Calculations on a Cd_In center in bixbyite In2O3 (charge +1, spin 1, on the In site with 6 O at a mean 2.19 Å, about C2 symmetry, nucleus: O with 3 In at 2.16 to 2.19 Å and 1 Cd at 2.25 Å, 2.84 Å from the atom with the most spin, mean of 2 alike) with PBEsol on HSE06 geometries (remark: a lower, rearranged state exists) yield a ¹⁷O isotropic hyperfine coupling constant of -3.21 MHz, a ¹⁷O anisotropic hfi parameter (A∥ − a)/2 of -10.7 MHz, an oxygen-17 quadrupole coupling constant (QCC) of -2.44 MHz and a site spin magnetisation (Voronoi-cell integration) of 0.140 electrons.

With DFT (r2SCAN), we obtain for the 12 non-hydroxyl O atoms (those within 4 Å of the defect) at interstitial H (charge -1; as a hydroxyl; nearest metals Ga at 2.4 Å, Ga at 2.4 Å, Ga at 2.5 Å, Ga at 2.7 Å and In at 2.9 Å) in amorphous In-Ga-O with In:Ga = 1:2 (remark: not checked against measurements; a learned potential made the glass; metals trap two of the electrons, and in HSE06 such forms are almost never as stable as charge +1; includes a lasting rearrangement of the glass; without the cell's charged background, about 0.2 eV higher per unit of positive charge) a mean initial-state ΔE_B(O 1s) relative to the same atoms with no defect of 0.07 eV.

Calculations on the Sc_Hf–W_Hf center in monoclinic HfO2 (ground-state configuration in each charge state) with hybrid DFT (HSE06) (remark: not checked against measurements) yield a defect relaxation volume for q = 0 of -4.7 Å³.

Calculations on the Al_Si–Al_Si center in zircon-type HfSiO4 (ground-state configuration in each charge state) with hybrid DFT (HSE06) (remark: not checked against measurements) yield a defect relaxation volume for q = 0 of 8.5 Å³, a rate of change of formation energy with (001) in-plane biaxial tensile strain at charge 0 of -30 meV/%, a lowest slope of formation energy vs. tensile strain among defect orientations, uniaxial stress along [100], charge 0 of -34 meV/% and a strain derivative of the defect formation energy for uniaxial stress along [100] (tensile strain positive), charge state 0, maximum over defect orientations of 5 meV/%.

With BEEF-vdW on rev-vdW-DF2 geometries, we obtain for an ordered monolayer of the sulfonic acid C4H10O3S (R-SO3H → RSO3* + ½ H2, R = butyl) on bare Pt(111) (4.28 molecules per nm², 2 per cell) (remark: not checked against measurements) a work function of the surface without the monolayer of 5.92 eV.

Calculations on the etch step (*Si)SiF3 + Br(g) → *Si• + SiBrF3(g) (Br• breaking the last Si-Si back bond; once the site has reacted with 2 F2) on Si(111) with one F bonded to every outermost Si atom (in-plane supercell area: 1.15 nm2) with transition-state theory on r²SCAN+rVV10 (remark: this method missed its lab check on barriers; an adsorbed atom starts beneath the surface; semilocal DFT tends to lower or remove radicals' barriers; without the halogen atom's spin-orbit coupling) yield a lg(r/s⁻¹) per free surface site at 25 °C, starting from the gas at a pressure of 1 Torr of 1.6, a lg(r/s⁻¹) per free surface site at 250 °C, starting from the gas at a pressure of 1 Torr of 2.6 and a lg(r/s⁻¹) per free surface site at 600 °C, starting from the gas at a pressure of 1 Torr of 3.2.

With r²SCAN-D4//ωB97X-D3(BJ), we obtain for the gas-phase dipolar dissociation e⁻ + Cr(CO)5(PH3) → Cr(CO)4(PH3)⁻ + CO⁺ + e⁻ (remark: not checked against measurements) a reaction threshold energy from thermochemistry at 0 K of 13.83 eV.

With HSE06 + one-dimensional multiphonon theory, we obtain for Mg on Si's site next to interstitial C in 4H-SiC (P63mc) (on the quasi-cubic site of Si, net spin 0 μB at charge 0 and 1 μB at charge -1) (remark: other routes probably dominate; such values missed their lab check badly, and real capture can be far faster) a hole-capture cross section of the -1 charge state at 300 K, direct multiphonon process of 6.1e-21 cm², a hole-capture cross section of the -1 charge state at 150 K, direct multiphonon process of 8.6e-21 cm², a hole-capture cross section of the -1 charge state at 450 K, direct multiphonon process of 7.7e-21 cm², a direct multiphonon hole capture coefficient at 300 K for the defect in charge state -1 of 5.5e-14 cm³/s and a local Arrhenius activation energy of the cross-section for capturing a hole at charge -1, near 300 K of 0.00 eV.

Calculations on a Ti atom (in C12H21O5Ti; bonded to 2 O and 3 C, and to O of the surface) of the adsorbed product of the step O-Ti(C5Me5)(OMe)2* + O3 → O-Ti(OMe)2(C5Me5O3)* (earlier: Ti(C5Me5)(OMe)3 binds at O-H and loses OMe as MeOH) on α-cristobalite SiO2(101) with 4.9 single silanols per nm² (coverage 0.61 per nm²) with r²SCAN on r²SCAN+rVV10 geometries (remark: the product may have lower forms) yield a Ti Bader charge (ground state) of 2.09 e, a Ti Bader charge (core-hole state, incl. hole charge) of 1.82 e and a number of electrons gained by the adsorbate on core-hole formation from Bader analysis, which overestimates the charge transfer of 0.25.

With ωB97M-V//ωB97X-D3(BJ), we obtain for gaseous PdCp2 (name: bis(cyclopentadienyl)palladium) a C 2p character of the excess-electron orbital in the rearranged anion of 59 %, a Pd 4d character of the excess-electron orbital in the rearranged anion of 40 % and a r_rms of the excess-electron orbital (rearranged anion) of 2.3 Å.

With HSE06 on r²SCAN geometries, we obtain for an O atom (bonded to 3 Ga; 3.68 Å from the defect) at an O vacancy (charge +2; the missing O was bonded to 3 Ga; nearest metals Ga at 1.7 Å, Ga at 2.3 Å, Ga at 2.3 Å, Ga at 3.4 Å and Ga at 3.6 Å) in amorphous In-Ga-Zn oxide (In:Ga:Zn = 1:4:1) (remark: such values missed their lab check; a learned potential made the glass) a ¹⁷O NMR quadrupolar coupling parameter C_Q of 3.85 MHz.

With LAK with a full core hole on r²SCAN geometries, we obtain for an O atom (of a hydroxyl; neighbours In at 2.18 Å (which has 6 O), In at 2.20 Å (6 O), In at 2.24 Å (6 O); H at 1.022 Å; 1.02 Å from the defect) at interstitial H (charge +1; as a hydroxyl; nearest metals In at 2.4 Å, In at 2.4 Å, In at 2.8 Å, In at 2.9 Å and In at 2.9 Å) in amorphous In-Ga-O with In:Ga = 3:1 (broadening width 1 eV, energies corrected to reproduce the experimental peak in ZnO) (remark: such values missed their lab check; a learned potential made the glass) an O K-edge absorption threshold (taken at a cross-section of 0.25 Mb) of 533.05 eV, a normalized first moment of the O K-edge XAS spectrum over 528–548 eV of 539.86 eV, an O K-edge XAS peak position (1st of 2 peaks) of 534.6 eV and a photon energy of O K-edge absorption peak 2 of 2 of 540.3 eV.

With LAK on r²SCAN geometries, we obtain for an O atom (bonded to 3 In; 2.41 Å from the defect) at interstitial H (charge +1; as a hydroxyl; nearest metals In at 2.5 Å, Zn at 2.5 Å, Zn at 2.5 Å, Ga at 2.8 Å and Zn at 3.1 Å) in amorphous InGaZnO4 (remark: such values missed their lab check; a learned potential made the glass) a ¹⁷O NMR quadrupolar coupling parameter C_Q of 4.36 MHz.

Calculations on the solute W on the (0001) surface of Ru (P63/mmc) (unreconstructed, with the A step (close-packed, with a square microfacet), on the vicinal (01-19) surface with terraces 10.5 Å wide on average, between A and B steps in turn, one W per 8.1 Å of step, with W in place of a top-layer Ru atom at the step's foot) with r²SCAN+rVV10 on rescaled PBEsol geometries yield a μ(W) of 0.0 Bohr magnetons.

Calculations on *MoCl4 + *SiI3 → *MoCl3 + *SiClI3 on Si-terminated Mo5Si3(110) with rev-vdW-DF2 (remark: this method missed its lab check; a bond is so stretched that an adsorbate may be little more than its pieces; close to its periodic image, so may depend on the cell's size; the barrier may be far too high, as the path may not begin at the reactant's lowest pose; the path may not begin at the reactant's pose; only an estimate, as no saddle converged; further bonds break past the saddle) yield an E_TS − E_IS, with the reactants adsorbed separately as the initial state of 2.34 eV.

With ωB97M-V/SMD//B3LYP-D4, we obtain for Si-Si bond cleavage in SiH(OSiH3)(SiH3)-SiH3 (a cluster model of the native oxide on silicon) by HF2⁻ in aqueous solution (1 M etchant, 3 more waters treated explicitly, associative channel) (remark: this method missed its lab check; no saddle was found, so a constrained structure stands in for it; in ωB97M-V/SMD it lies below a neighboring minimum, so is no barrier from that side) a Gibbs free energy change at 25 °C from the separated reactants to transition state 1 (Si-F bond-forming step) of 32.0 kJ/mol.

With DFT (r2SCAN), we obtain for O vacancy with added H near the amorphous La2O3/amorphous HfO2 interface (0.5 Å into the a-HfO2 from interface 1) (remark: one site in one model; a lower structure may be missing; the passivant doesn't stay bonded at the defect; includes a wider rearrangement of the stack; not checked against measurements) a binding energy of H relative to interstitial H at 3.5 Å into the amorphous HfO2, positive for bound, E_F at the a-La2O3 VBM of 0.72 eV.

With HSE06 on r²SCAN geometries, we obtain for a Zn atom (bonded to 5 O; to 4 O without the defect; 3.82 Å from the defect) at interstitial H (charge +1; as a hydroxyl; nearest metals In at 2.6 Å, In at 2.6 Å, In at 2.7 Å, Zn at 2.8 Å and Zn at 2.9 Å) in amorphous In-Zn-O with In:Zn = 2:1 (remark: such values missed their lab check; a learned potential made the glass) a C_Q(⁶⁷Zn) of -20.5 MHz.

With r²SCAN+rVV10, we obtain for Hf(NEtMe)4 adsorbed on Ge(100)-(2×1), with one Cl on each dimer atom (adsorbed as the whole molecule, 0.39 per square nanometre) (remark: not checked against measurements; the gap nearly closes, so it's sensitive to the cell and method; at best metastable, as a reacted form is lower in r2SCAN+rVV10) an adsorption energy, defined as E(adsorbate/surface) − E(surface) − E(free adsorbate) of -0.70 eV.

Calculations on a Co_Zr center in monoclinic ZrO2 (P2_1/c, #14) (charge 0, spin 5/2, about C1 symmetry, nucleus: Co with 6 O at 1.84 to 2.15 Å, part of the defect and with the most spin) with PBEsol on HSE06 geometries (remark: transition-metal guests' couplings missed their lab check; the orbital term is left out, and may be large) yield an isotropic hyperfine coupling constant of ⁵⁹Co of -104 MHz and an anisotropic ⁵⁹Co hyperfine parameter b (A∥ = a + 2b) of 15.5 MHz.

With HSE06+D3(BJ), we obtain for an S vacancy with added 2 H near the interface of amorphous HfO2 on monolayer MoS2 (1.5 Å into the monolayer MoS2 from interface 1) (remark: one site in one model; the passivant doesn't stay bonded at the defect; a broken-symmetry spin state; its depth differs with its charge; not checked against measurements) a total detachment energy of 2 H to free atoms at unchanged charge state +1 of 7.99 eV.

With r²SCAN on r²SCAN+rVV10 geometries, we obtain for a surface Ga atom (bonded to 3 O, and to Br of the adsorbate; 0.1 Å below the adsorbate-free surface's top heavy atom; Ga-O 1.81 to 1.87 Å, Ga-adsorbate Br 2.41 Å) beside reacted HBr (split into Br (on Ga) and H (on O)) on bare β-Ga2O3 (010) surface (coverage 0.73 × 10¹⁴ cm⁻²) (remark: the surface is metastable, as it has a lower form; other products may be lower) a Ga Bader charge (ground state) of 1.81 e and a Ga Bader charge (core-hole state, incl. hole charge) of 2.13 e.

With LAK on r²SCAN geometries, we obtain for an O atom (bonded to 3 In and 1 Ga; 3.09 Å from the defect) at an O vacancy holding one H (charge +1; as H on metal; the missing O was bonded to 1 In and 2 Zn; nearest metals Zn at 1.9 Å, In at 1.9 Å, Zn at 1.9 Å, Ga at 3.5 Å and Ga at 3.7 Å) in In-Ga-Zn oxide (amorphous, 1:2:1 metal atomic ratio) (remark: such values missed their lab check; a learned potential made the glass; includes a lasting rearrangement of the glass) a ¹⁷O NMR quadrupolar coupling parameter C_Q of 2.33 MHz.

With optB88-vdW//rev-vdW-DF2, we obtain for the reaction Ta(CH3O)(NH2)* → Ta(CH3O)* + NH2* on N-terminated ε-TaN(10-11) (remark: the same calculation in rev-vdW-DF2 missed its lab check) an intrinsic activation energy of the surface step, from the adsorbed reactant of 0.65 eV.

Calculations on gaseous Ru(C6H6)2 (name: bis(benzene)ruthenium) with G0W0@ωB97X-D3(BJ)//ωB97X-D3(BJ) (remark: not checked against measurements) yield an ionisation energy of occupied level 19, counted from the highest, degenerate levels grouped of 17.9 eV, an ionisation energy of occupied level 20, counted from the highest, degenerate levels grouped of 18.4 eV, an ionisation energy of occupied level 21, counted from the highest, degenerate levels grouped of 18.9 eV, an ionisation energy of occupied level 22, counted from the highest, degenerate levels grouped of 20.0 eV, an ionisation energy of occupied level 23, counted from the highest, degenerate levels grouped of 22.2 eV and an ionisation energy of occupied level 24, counted from the highest, degenerate levels grouped of 23.0 eV.

Calculations on O substituted for the threefold-coordinated N of a dangling bond backed by three Ga, near the interface of SiO2 with the polar faces of Al0.25Ga0.75N (depth 1.1 Å in the Al0.25Ga0.75N, N-polar (000-1) face against SiO2, interface 2) with hybrid DFT (HSE06) (remark: one site in one model) yield a nearest-neighbor distance of the O atom, to Ga, charge state 0 of 1.887 Å and an IAO charge on the oxygen atom (q = 0) of -0.73 e.

With ωB97M-V/SMD//B3LYP-D4, we obtain for the aqueous cleavage of the Ti-N bond of Ti(OOH)(OH)2-NHTi(OH)3 (a cluster model of titanium nitride in peroxide) by water (hydrolysis in pure water, 3 additional explicit water molecules) (remark: this method missed its lab check; includes the metal's uptake of water; the metal may hold too few waters; forms with a further bridge, which can be much lower, were left out) a Gibbs free energy of the reactant complex relative to the separated reactants at 25 °C of -17.8 kJ/mol, a ΔG(TS) relative to separated reactants (Ti–N bond breaking, H transfer, 25 °C) of 8.6 kJ/mol and a G_rel of the product complex (25 °C, reference: infinitely separated reactants) of -91.9 kJ/mol.

Calculations on SiF2N(CH3)2 on (131)-oriented C54 TiSi2 with a mixed Si/Ti terminating layer (crystal axes chosen so that a < b < c) with optB88-vdW//rev-vdW-DF2 (remark: the same calculation in rev-vdW-DF2 missed its lab check) yield a formation energy referenced to gas-phase CH4, NH3, SiH4, HF and H2 of -3.31 eV.

Calculations on substitutional Ta on the Si sublattice at the (211) twin boundary in C11b WSi2 (solute coverage of one atom per 0.85 nm²) with DFT-PBEsol (remark: not checked against measurements) yield a change in ideal work of separation per segregant atom, Rice-Wang thermodynamic model, segregant remaining at its as-fractured site (negative if embrittling) of 1.20 eV.

With r²SCAN+rVV10, we obtain for an adsorbed Ta monomer on clean α-Al2O3(0001) (remark: this method missed its lab check on barriers; assumes that the spin changes freely along the path) a surface migration energy by the hopping mechanism, easiest direction of 1.237 eV.

With hybrid DFT (HSE06), we obtain for a near-interface V_Ga at HfO2/GaN(0001) (6.1 Å into GaN from interface 1, Ga-polarity (0001) face of GaN touching HfO2, 4 bonds to N) (remark: one site in one model; the defect moves or rebonds away from this site; a broken-symmetry spin state; this method missed its lab check) an effective U for charge state +2 of 0.11 eV and an effective U for charge state +1 of -0.64 eV.

With ωB97M-V/SMD//B3LYP-D4, we obtain for aqueous-phase scission of the tantalum–oxygen bond in TaO(OH)2-OTaO(OH)2 (a molecular model for Ta2O5) by the HF2⁻ ion (with 4 extra explicit water molecules and 1 M etchant, route where the new group first attaches to the metal) (remark: this method missed its lab check; includes the metal's uptake of water; the metal may hold too few waters; forms with a further bridge, which can be much lower, were left out) an electronic energy of the reactant complex relative to the isolated reactants of -166.5 kJ/mol, an electronic energy of TS1 (Ta–F bond formation) relative to the isolated reactants of -142.0 kJ/mol, an electronic energy ΔE of intermediate 1 (bond unbroken, new ligand other than H₂O on the metal centre) with respect to the free reactants of -211.7 kJ/mol, an electronic energy ΔE of intermediate 2 measured from the isolated reactants, with the bond retained and a new non-aqua ligand on the metal of -245.5 kJ/mol, a ΔE_el for separated reactants → TS3 (2 H transferred) of -191.3 kJ/mol and a third-intermediate electronic energy relative to separated reactants, before bond cleavage with a new non-water group on the metal centre of -218.2 kJ/mol.